Crystal	Space group	System	Functional	Remark	Result	expt.
zinc-blende germanium carbide	-	-	r²SCAN	-	incompressibility 195 GPa	-
Sn<sub>8</sub>AuPd	C222, orthorhombic	(010) slab, 11.6 Å film	PBEsol	-	surface energy 0.45 J/m^2	-
rock-salt potassium iodide	-	(001) slab, 10.5 Å film	SCAN	doubtful: it includes the strain energy of another functional's geometry	surface energy 0.11 J/m^2	surface energy = 0.139 J/m² ((001) face, extrapolated to 0 K, cleavage or contact angle)
β-GaSe	P63/mmc	sheet, 3 layers	LDA	-	conduction band minimum below the vacuum level 4.04 eV	GaSe (phase not stated): electron affinity = 3.35 eV
NbTaO<sub>5</sub>	P2<sub>1</sub>/m, monoclinic	(010) slab, 5.7 Å film	PBEsol	-	conduction band minimum below the vacuum level 3.74 eV	-
In<sub>2</sub>GeSiO<sub>7</sub>	Cm, monoclinic	-	GW (G0W0 from PBE)	-	computed electronic band gap 4.37 eV	-
PtSnTiSe<sub>6</sub>	Cm, monoclinic	2D slab, 1 layer	PBE	-	ionization potential 5.30 eV	-
PtTiSe<sub>2</sub>Te<sub>2</sub>	P-3m1, trigonal	Bi<sub>Pt</sub>, 1 in 4	MACE-MPA-0 (machine-learned potential)	doubtful: it includes the strain energy of another functional's geometry	substitution energy 1.43 eV	-
Sn<sub>3</sub>CGe<sub>2</sub>	F222, orthorhombic	-	LDA	-	DOS near E<sub>F</sub> (about ±0.4 eV) 0.181 states/eV per atom	-
silver	R-3m, rhombohedral	(11-20) slab, 4.3 Å film	PBEsol	-	DOS near E<sub>F</sub> (about ±0.2 eV) 0.256 states/eV per atom	-
SnPbLa<sub>2</sub>O<sub>6</sub>	R-3, rhombohedral	V<sub>La</sub><sup>0</sup>, 30-atom cell	SCAN	doubtful	total spin moment per cell 0.124 μB; largest single-site spin moment (m<sub>max</sub>) 0.024 μB	-
ordered Ge<sub>0.1</sub>Si<sub>0.9</sub>	R3m, rhombohedral	-	LDA	-	lattice parameter a 3.841 Å; cell parameter along the c axis 46.93 Å	-
ordered InAl<sub>0.5</sub>Ga<sub>0.5</sub>O<sub>3</sub>	R3, rhombohedral	-	PBE	-	atomic volume 11.0 Å³ per atom	-
anatase titanium dioxide	-	(110) slab, 6.6 Å film	PBEsol+U	-	surface energy 1.53 J/m^2	TiO2 (anatase, I41/amd): mean surface energy = 0.7 J/m²
Co<sub>4</sub>FeMn<sub>3</sub>B<sub>4</sub>	Amm2, orthorhombic	-	PET-OMat-S (machine-learned potential)	-	polycrystalline shear modulus in the Voigt-Reuss-Hill approximation 126.3 GPa; VRH-averaged elastic modulus E 314.9 GPa; ω<sub>max</sub>(Γ) of the simulation cell 570.0 cm^-1; alloy formation enthalpy from the Fmmm parent compounds FeCoB and MnCoB 7.888 meV per atom; ν<sub>H</sub> 0.247; aggregate compressional wave velocity V<sub>P</sub> 6.920 km s⁻¹	-
ordered GaP<sub>0.2</sub>As<sub>0.4</sub>Sb<sub>0.4</sub>	Imm2, orthorhombic	(100) slab, 4.2 Å film	PBE	-	surface energy 0.40 J/m^2	-
ordered In<sub>0.75</sub>Al<sub>0.25</sub>Te	Cmcm, orthorhombic	-	r²SCAN	-	formation energy -0.43 eV/atom	-
Pd<sub>3</sub>Ir	P2<sub>1</sub>/m, monoclinic	(010) slab, 3.9 Å film	PW91	doubtful: it includes the strain energy of another functional's geometry	surface energy 1.70 J/m^2	-
ordered W<sub>0.5</sub>Mo<sub>0.5</sub>O<sub>3</sub>	P4cc, tetragonal	-	PBEsol	doubtful	hole eff. mass (directional harmonic avg.) 1.810 mₑ	-
zinc germanium nitride	R3m, rhombohedral	O<sub>N</sub> (next to 3 Ge and 1 Zn), 1 in 14	LDA	-	computed widest band gap in the vicinity of the Fermi level 0.220 eV; computed occupied-unoccupied gap 0.000 eV	ZnGeN2 (Pna21): band gap = 3.4 eV (vapor-liquid-solid grown, photoluminescence)
ordered Hf<sub>0.6</sub>Zr<sub>0.4</sub>Se<sub>2</sub>	P-3m1, trigonal	Te<sub>Se</sub> (site 1 of 5), 1 in 30	r²SCAN	doubtful: it includes the strain energy of another functional's geometry	substitution energy 0.89 eV	-
WC-type NbN	P-6m2	C substituting for N, under -0.5% of biaxial strain in the (0001) plane, 1 in 27	PW91	-	DOS near E<sub>F</sub> (about ±0.4 eV) 0.166 states/eV per atom	-
L10 iron palladium	-	(110) slab, 15.3 Å film	PBE	-	surface energy 1.78 J/m^2	-
WMoSi4	Cmmm	(100) surface, 6.8 Å film	r²SCAN	-	surface energy 2.36 J/m^2	-
Pt<sub>3</sub>S<sub>2</sub>Se<sub>4</sub>	C2/m, monoclinic	2D slab, 2 layers	PBE0	-	conduction band minimum below the vacuum level 4.18 eV	-
Te<sub>6</sub>O<sub>11</sub>Br<sub>2</sub>	Cmcm, orthorhombic	V<sub>O</sub><sup>0</sup> (site 1 of 4), 38-atom cell, from the pure elements	SevenNet-0+D3(BJ) (machine-learned potential)	-	formation energy E<sub>f</sub> 2.38 eV	-
cristobalite-type germanium dioxide	P4<sub>1</sub>2<sub>1</sub>2, tetragonal	(100) slab, 7.5 Å film	PBEsol	-	computed electronic band gap 2.68 eV	bulk GeO2 (rutile, P42/mnm): band gap = 4.68 eV
W<sub>3</sub>Ge<sub>2</sub>Si<sub>4</sub>	Fmm2, orthorhombic	Ge<sub>Si</sub><sup>0</sup> (next to 5 Si and 5 W), 27-atom cell	PBEsol	-	DOS near E<sub>F</sub> (about ±0.4 eV) 0.186 states/eV per atom	-
Ga5AlAs6	P3m1	neutral As-on-Ga antisite (site 4 of 5), 36-atom cell	PBEsol+D3	-	computed occupied-unoccupied gap 0.024 eV	-
Ni<sub>4</sub>Pt<sub>6</sub>CoFe	I4/mmm, tetragonal	-	r²SCAN	doubtful: it includes the strain energy of another functional's geometry	formation energy -0.18 eV/atom	-
ordered In<sub>0.2</sub>Ga<sub>0.8</sub>P	Cm, monoclinic	(010) slab, 3.9 Å film	r²SCAN	-	surface energy 0.67 J/m^2	-
ordered CrBr<sub>0.5</sub>Cl<sub>2.5</sub>	-	2D slab	SCAN	doubtful: it includes the strain energy of another functional's geometry	formation energy -1.49 eV/atom	-